DFT results

| compound | space group | system | functional | remark | mean electron effective mass [electron masses] |
|---|---|---|---|---|---|
| rhombohedral InGaS2 | R3m | 2D sheet, 1 layer | r²SCAN+rVV10 | - | 0.23 |
| monoclinic Be2Cd4ZnHgSe8 | Cm | - | TASK | - | 0.19 |
| orthorhombic Y3NbO7 | Cmcm | - | r2SCAN | doubtful | 1.05 |
| monoclinic TiZr2SiO8 | C2/m | - | PBEsol | - | 1.01 |